compound	symmetry	method	volume-specific absorption cross-section σ_abs/V of a small sphere in H₂O (400–700 nm) [μm²/μm³]	volume-specific absorption cross-section σ_abs/V of a small sphere in H₂O (700–1350 nm) [μm²/μm³]
Ba2IrPt3Sn4	P-4m2	r²SCAN	28	5.6
Al₈Pd₄Sr	I4/mmm	r²SCAN	15	5.0